{"formula": "K2MnZr3S8", "sg": "R3m", "xc": "r2SCAN+rVV10", "in-plane (ab) hole effective mass [m0]": 1.6}
{"formula": "Li3Y2TiS6", "sg": "C2/m", "xc": "DFT-r2SCAN", "hole effective mass along the b axis [m0]": 2.2, "hole effective mass along a direction 8° from [101] [m0]": 15}